crystal	symmetry	case	observed	method	remark	result
weberite-type La3TaO7	-	-3% uniaxial strain along [010], other dimensions held	unstrained La3TaO7 (orthorhombic weberite, Cmcm): band gap = 4.6 eV	SCAN+rVV10	-	calculated Eg^dir 3.918 eV
TaRh5	Cmmm	-	-	DFT-PBEsol	-	DOS near EF (about ±0.2 eV) 0.810 states/eV per atom; polycrystalline shear modulus in the Voigt-Reuss-Hill approximation 158.7 GPa; Hill-averaged Young's modulus 402.0 GPa; VRH Poisson's ratio 0.267; polycrystalline P-wave velocity 6.031 km/s; transverse elastic wave velocity in the polycrystal 3.401 km/s
CaPtAsN	P4/nmm	-	-	PET-OMat-S (machine-learned potential)	-	formation energy -0.57 eV per atom
WC-type ZrS	-	-2% biaxial strain in the (10-10) plane	-	DFT-r2SCAN	-	DOS near EF (about ±0.2 eV) 0.085 states/eV per atom; total energy per atom referenced to zero strain 12.99 meV atom⁻¹; average in-plane stress (tensile positive) -5.969 GPa
W4AlC	I422	-	-	rev-vdW-DF2	-	calculated band gap Eg 0.00 eV
MgHgZnCdTe4	Cm	-	-	BEEF-vdW	-	cell volume per atom 35.1 Å3/atom
Ca2Co4B4ON	Cmmm	-	-	CHGNet 0.3.0 (machine-learned potential)	without LO-TO splitting	highest phonon wavenumber at q = 0 (without LO–TO splitting) 1062 cm-1
CaFe2Si2N	I4/mmm	-	-	DFT (LDA)	doubtful: it includes the strain energy of another functional's geometry	formation energy -0.79 eV per atom
vanadium bismuth telluride (VBiTe)	Pmn21	-	-	DFT-r2SCAN	not the ground state	cell volume per atom 26.4 Å3/atom
CsTiO6Cl	P312	+1.2% biaxial strain in the (0001) plane	-	DFT-r2SCAN	-	lattice constant a 4.957 Å; unit-cell parameter c 6.649 Å; volumetric mass density 3.665 g cm⁻³; average distance from each atom to its closest neighbor 1.864 Å; d_min(Cl–first shell) 1.681 Å; longest Cl bond length in the first coordination shell 1.681 Å
MgNb2O6	P21/c	-	-	r2SCAN+D3(BJ)	-	average ε∞ 4.698; static refractive index n(0) averaged over directions 2.168
Fe3GaPb2 intermetallic	P6/mmm	-	-	MACE-MPA-0 (machine-learned potential)	-	formation energy 0.25 eV per atom
barium tantalum phosphide (BaTa2P2)	I4/mmm	-	-	DFT-r2SCAN	-	formation energy -0.91 eV per atom
KNa2ZnH5	Immm	-1.5% biaxial strain in the (001) plane	-	r2SCAN+D3(BJ)-ATM	-	calculated Eg^dir 2.311 eV
copper niobium germanide (CuNbGe)	I4/mmm	-	-	DFT-PBEsol	-	elastic tensor component C33 281.1 GPa; elastic tensor component C44 84.19 GPa; ρ0λ averaged over transport directions 24.49 10⁻¹⁶ Ω m²; resistivity–mean free path product in the basal plane 21.23 10⁻¹⁶ Ω m²; VRH Poisson's ratio 0.293; polycrystalline P-wave velocity 5.851 km/s
calcium aluminum gallium oxide (Ca2AlGaO5)	Cm	-	-	DFT-PBEsol	-	average ε∞ 3.676; static refractive index n(0) averaged over directions 1.917
CoNi intermetallic	Pm-3m	-	-	PET-OMat-S (machine-learned potential)	-	cell volume per atom 10.9 Å3/atom
zirconium palladium germanide (ZrPdGe)	P63mc	-	-	PET-MAD-S 1.6 (machine-learned potential)	without LO-TO splitting	highest phonon wavenumber at q = 0 (without LO–TO splitting) 234 cm-1
Na2GeBr3Cl	Amm2	-	-	DFT-HSE06	-	formation energy -1.31 eV per atom
yttrium bismuth oxide (Y2BiO2)	I4/mmm	+2.4% biaxial strain in the (100) plane	-	DFT-r2SCAN	-	wavenumber of the lowest-lying optical phonon at the Brillouin zone centre (negative if imaginary) 49.86 cm-1
zinc blende BeSe	-	-0.5% biaxial strain in the (001) plane	unstrained BeSe (sphalerite, F-43m): density = 4.315 g/cm³	DFT-r2SCAN	-	volumetric mass density 4.275 g cm⁻³; average distance from each atom to its closest neighbor 2.231 Å; d_min(Be–first shell) 2.231 Å; longest Be bond length in the first coordination shell 2.231 Å; out-of-plane strain ε⊥ for the (001) orientation 0.384 %
RbPtO6Cl	P312	-	-	DFT-PBEsol	-	elastic tensor component C33 64.45 GPa; elastic tensor component C44 13.46 GPa; VRH Poisson's ratio 0.301; polycrystalline P-wave velocity 4.491 km/s; transverse elastic wave velocity in the polycrystal 2.394 km/s; Debye temperature (elastic) 326.2 K
In2GaAsSb2	P3m1	+1.5% biaxial strain in the (0001) plane, other dimensions held	-	HSEsol	-	calculated band gap Eg 0.00 eV
BaSrCu2S2F2	P4mm	-	-	r2SCAN+D4	-	εs 12.5